Simulation summary

At the r²SCAN level, Y2Rh3CuGe4 in P-4m2 shows a C_abs/V of a small sphere in water (400–700 nm) of 25 μm²/μm³ and a C_abs/V of a small sphere in water (700–1350 nm) of 5.6 μm²/μm³.
According to r2SCAN+rVV10, La₄GeSiSe₂ in Imma, #74 has a C_abs/V of a small sphere in water (400–700 nm) of 14 μm²/μm³ and a C_abs/V of a small sphere in water (700–1350 nm) of 7.7 μm²/μm³.
At the r²SCAN level, PdSb₂O₄ in P4/ncc, #130 shows a C_abs/V of a small sphere in water (400–700 nm) of 4.1 μm²/μm³ and a C_abs/V of a small sphere in water (700–1350 nm) of 1.0 μm²/μm³.
At the r²SCAN level, LiAg3Ir2O6 in C2/m shows a C_abs/V of a small sphere in water (400–700 nm) of 11 μm²/μm³ and a C_abs/V of a small sphere in water (700–1350 nm) of 4.7 μm²/μm³.
At the r²SCAN level, BaAg₂Al₂ in I4/mmm, #139 shows a C_abs/V of a small sphere in water (400–700 nm) of 24 μm²/μm³ and a C_abs/V of a small sphere in water (700–1350 nm) of 4.4 μm²/μm³.
At the r²SCAN level, Fe₆IrSi in P4/mmm, #123 shows a C_abs/V of a small sphere in water (400–700 nm) of 15 μm²/μm³ and a C_abs/V of a small sphere in water (700–1350 nm) of 4.3 μm²/μm³.
At the r²SCAN level, Hf₅In₃B in P6₃/mcm, #193 shows a C_abs/V of a small sphere in water (400–700 nm) of 17 μm²/μm³ and a C_abs/V of a small sphere in water (700–1350 nm) of 5.2 μm²/μm³.
According to r2SCAN+rVV10, La₄Ni₃Sb₈ in P4̄m2, #115 has a C_abs/V of a small sphere in water (400–700 nm) of 20 μm²/μm³ and a C_abs/V of a small sphere in water (700–1350 nm) of 6.1 μm²/μm³.
According to r²SCAN, Cs₂In₃ in I4/mmm, #139 has a C_abs/V of a small sphere in water (400–700 nm) of 18 μm²/μm³ and a C_abs/V of a small sphere in water (700–1350 nm) of 3.0 μm²/μm³.
According to r²SCAN, MgHf₂Nb₃N₆ in C2/m, #12 has a C_abs/V of a small sphere in water (400–700 nm) of 27 μm²/μm³ and a C_abs/V of a small sphere in water (700–1350 nm) of 3.5 μm²/μm³.
According to r²SCAN, Ba₂Pd₆ZnGa in C2/m, #12 has a C_abs/V of a small sphere in water (400–700 nm) of 16 μm²/μm³ and a C_abs/V of a small sphere in water (700–1350 nm) of 6.3 μm²/μm³.
According to r²SCAN, CrMnNi₂ in I4/mmm, #139 has a C_abs/V of a small sphere in water (400–700 nm) of 8.1 μm²/μm³ and a C_abs/V of a small sphere in water (700–1350 nm) of 2.5 μm²/μm³.
At the r²SCAN level, Pd₈GaAl₂ in C2/m, #12 shows a C_abs/V of a small sphere in water (400–700 nm) of 21 μm²/μm³ and a C_abs/V of a small sphere in water (700–1350 nm) of 5.4 μm²/μm³.
According to r2SCAN+rVV10, RhAuBi₆ in R3̄, #148 has a C_abs/V of a small sphere in water (400–700 nm) of 12 μm²/μm³ and a C_abs/V of a small sphere in water (700–1350 nm) of 2.7 μm²/μm³.
According to r²SCAN, ScNi₄Bi in F4̄3m, #216 has a C_abs/V of a small sphere in water (400–700 nm) of 11 μm²/μm³ and a C_abs/V of a small sphere in water (700–1350 nm) of 3.0 μm²/μm³.
According to r²SCAN, CuZn15 in P-6m2 has a C_abs/V of a small sphere in water (400–700 nm) of 4.8 μm²/μm³ and a C_abs/V of a small sphere in water (700–1350 nm) of 2.9 μm²/μm³.
According to r²SCAN, Mg₅Pd₄Sn in P4/mmm, #123 has a C_abs/V of a small sphere in water (400–700 nm) of 23 μm²/μm³ and a C_abs/V of a small sphere in water (700–1350 nm) of 2.4 μm²/μm³.
According to r²SCAN, Ti₃CO₃ in P2₁/m, #11 has a C_abs/V of a small sphere in water (400–700 nm) of 23 μm²/μm³ and a C_abs/V of a small sphere in water (700–1350 nm) of 11 μm²/μm³.
According to r²SCAN, CaPtZn11 in C2/m has a C_abs/V of a small sphere in water (400–700 nm) of 14 μm²/μm³ and a C_abs/V of a small sphere in water (700–1350 nm) of 2.8 μm²/μm³.
At the r²SCAN level, CsCl-type GdRh shows a C_abs/V of a small sphere in water (400–700 nm) of 18 μm²/μm³ and a C_abs/V of a small sphere in water (700–1350 nm) of 6.2 μm²/μm³.
According to r²SCAN, Th₂ScNi₂ in P4/mbm, #127 has a C_abs/V of a small sphere in water (400–700 nm) of 14 μm²/μm³ and a C_abs/V of a small sphere in water (700–1350 nm) of 3.9 μm²/μm³.
At the r²SCAN level, BaCa4Mg in P4/mmm shows a C_abs/V of a small sphere in water (400–700 nm) of 55 μm²/μm³ and a C_abs/V of a small sphere in water (700–1350 nm) of 6.9 μm²/μm³.
According to r²SCAN, YRh2IrGa4 in R-3m has a C_abs/V of a small sphere in water (400–700 nm) of 17 μm²/μm³ and a C_abs/V of a small sphere in water (700–1350 nm) of 5.6 μm²/μm³.
At the r²SCAN level, Rh₅Cu₂SiB₂ in P4/mbm, #127 shows a C_abs/V of a small sphere in water (400–700 nm) of 16 μm²/μm³ and a C_abs/V of a small sphere in water (700–1350 nm) of 6.6 μm²/μm³.
At the r²SCAN level, Ca₂Zn₁₅In₂ in R3̄m, #166 shows a C_abs/V of a small sphere in water (400–700 nm) of 7.8 μm²/μm³ and a C_abs/V of a small sphere in water (700–1350 nm) of 3.0 μm²/μm³.
According to r²SCAN, AuSnIrSe₃ in Cmcm, #63 has a C_abs/V of a small sphere in water (400–700 nm) of 12 μm²/μm³ and a C_abs/V of a small sphere in water (700–1350 nm) of 3.7 μm²/μm³.
According to r²SCAN, Ni₄CuGe in C2/m, #12 has a C_abs/V of a small sphere in water (400–700 nm) of 20 μm²/μm³ and a C_abs/V of a small sphere in water (700–1350 nm) of 4.7 μm²/μm³.
According to r²SCAN, Y6PtSe3S2 in C2/m has a C_abs/V of a small sphere in water (400–700 nm) of 31 μm²/μm³ and a C_abs/V of a small sphere in water (700–1350 nm) of 10 μm²/μm³.
According to r²SCAN, Lu₂CTe in P6₃/mmc, #194 has a C_abs/V of a small sphere in water (400–700 nm) of 13 μm²/μm³ and a C_abs/V of a small sphere in water (700–1350 nm) of 3.5 μm²/μm³.
At the r2SCAN+rVV10 level, La₆TeSe₂S₃ in C2/m, #12 shows a C_abs/V of a small sphere in water (400–700 nm) of 32 μm²/μm³ and a C_abs/V of a small sphere in water (700–1350 nm) of 13 μm²/μm³.
At the r²SCAN level, Ca₅LaMg₆ in Immm, #71 shows a C_abs/V of a small sphere in water (400–700 nm) of 32 μm²/μm³ and a C_abs/V of a small sphere in water (700–1350 nm) of 7.4 μm²/μm³.
At the r²SCAN level, Mg2AuSn in P4/mmm shows a C_abs/V of a small sphere in water (400–700 nm) of 12 μm²/μm³ and a C_abs/V of a small sphere in water (700–1350 nm) of 1.2 μm²/μm³.